Calculated properties

1. HfB2 (hafnium diboride) (No. 191), C interstitial migration, in the (001) plane, along the fastest axis: PBEsol + harmonic transition-state theory on rescaled r2SCAN geometries and vibrations (remark: not checked against measurements; most of the impurity would be trapped at vacancies, so a measured diffusivity would be lower) log10 of the diffusivity in m²/s (100 °C) -23.0, log10 of the diffusivity in m²/s (400 °C) -15.6, log10 of the diffusivity in m²/s (800 °C) -12.1, activation energy of diffusion (Arrhenius slope at 400 °C) 1.24 eV, log10 of the diffusion prefactor D0 in m²/s (400 °C) -6.3
2. S diffusion in bulk fcc Ir: r²SCAN (remark: this method missed its lab check) energy of the substitutional S above the most stable state of S there 0.00 eV, energy of the pair of substitutional S and a vacancy on Ir sites above the most stable state of S there 0.74 eV